Calculated properties

otherwise H-covered Si(110), band of the Si-H stretch of SiH bonded to three Si (2 modes per cell) at the reacting site before the step SiH2CH3* → SiH* + CH4(g) (at two bonded surface atoms (Si-SiH2CH3 and Si-H)), 1.3 nm² cell / r2SCAN+rVV10 / harmonic wavenumber of the band's lowest mode: 2144 cm-1 / harmonic wavenumber of the band's highest mode: 2166 cm-1
β-Si3N4(0001) with 6.0 OH and 6.0 NH per nm², band of the bend of NH bonded to two Si (mixed with the torsion of OH bonded to Si; bend of OH bonded to Si; the lower in wavenumber of 2 such; 9 modes per cell), 1.5 nm² cell / r2SCAN+rVV10 (remark: such values missed their lab check in r2SCAN+rVV10) / harmonic wavenumber of the band's lowest mode: 807 cm-1 / harmonic wavenumber of the band's highest mode: 823 cm-1 / harmonic wavenumber (as seen by a field normal to the surface): 823 cm-1 / harmonic wavenumber (as seen by a field parallel to the surface): 812 cm-1
amorphous SiO2 with a surface OH density of 4.1 nm⁻², band of the symmetric C-H stretch of CH3 bonded to Si (2 modes per cell) at the reacting site before the step O-H* + O-SiMe2(NMe2)* → (O)2SiMe2* + HNMe2 (earlier: SiMe2(NMe2)2 binds at O-H and loses NMe2 as HNMe2), cell area 1.5 nm² / r2SCAN+rVV10 (remark: such values missed their lab check in r2SCAN+rVV10; one small patch, and a learned potential made the glass) / harmonic wavenumber of the band's lowest mode: 3007 cm-1 / harmonic wavenumber of the band's highest mode: 3016 cm-1